According to r2SCAN, Cu solute at the Σ17 (530)[001] symmetrical tilt GB in bcc Mo (one segregated atom for every 0.87 nm² of boundary) (remark: this method missed its lab check) has a segregation energy at the preferred site with respect to the substitutional position in bulk Mo (negative = exothermic) of -0.93 eV.